{"compound": "(101̄0) wurtzite SiGe surface", "system": "10.1 Å slab, dangling bonds saturated with H", "method": "r2SCAN", "distance between the film's outermost nuclei other than H [Å]": 7.818, "shortest distance between two atoms other than H [Å]": 2.386}
{"compound": "TaNbAsP", "space_group": "#44", "system": "Ge-on-As substitution, 1/9 substitution", "method": "r2SCAN", "remark": "doubtful: it includes the strain energy of another functional's geometry", "substitution energy [eV]": 1.08}
{"compound": "(1 0 0) In₃NPAs surface", "space_group": "#44", "system": "t_film = 4.0 Å", "method": "revTPSS", "remark": "doubtful: it includes the strain energy of another functional's geometry", "surface energy [J/m2]": 0.47}
{"compound": "(1 0 0) SnSi₄C₃Ge₂ surface", "space_group": "#119", "system": "t_film = 5.2 Å", "method": "PBEsol", "calculated band gap [eV]": 0.00}